First-principles data

Calculations on trigonal Fe7GaAl4 (space group No. 164) with DFT (r2SCAN) yield a net magnetization of 1.39 μB per atom.

With DFT (r2SCAN), we obtain for Ta2Zn4N (space group P3m1) a net magnetization of 0.00 μB per atom.

Calculations on tetragonal Pt2IrO6 (space group No. 136) with DFT (r2SCAN) yield a net magnetization of 0.00 μB per atom.

Calculations on tetragonal NdAlBi2 (space group No. 98) with DFT (r2SCAN) (remark: 4f moments left out) yield a net magnetization of 0.00 μB per atom.

With DFT (r2SCAN), we obtain for orthorhombic Mg4Cd2Pb3 (space group No. 71) a net magnetization of 0.00 μB per atom.

Calculations on tetragonal Fe8Ge2Si9 (space group No. 116) with DFT (r2SCAN) yield a net magnetization of 0.00 μB per atom.

With r2SCAN+rVV10, we obtain for Tl4Ag2Hg5Te8 (space group P-1) a net magnetization of 0.00 μB per atom.

With DFT (r2SCAN), we obtain for rhombohedral YReFe2B2 (space group No. 166) a net magnetization of 0.00 μB per atom.

With r2SCAN+U, we obtain for triclinic SrCuMn2O5 (space group No. 1) (remark: the magnetic order is undecided) a net magnetization of 0.01 μB per atom.

Calculations on hexagonal Pb3S (space group No. 193) with r2SCAN+rVV10 yield a net magnetization of 0.00 μB per atom.

With DFT (r2SCAN), we obtain for orthorhombic rubidium metaphosphate (RbPO3) (space group No. 19) a net magnetization of 0.00 μB per atom.

Calculations on CuPI5 (space group P3) with r2SCAN+rVV10 yield a net magnetization of 0.00 μB per atom.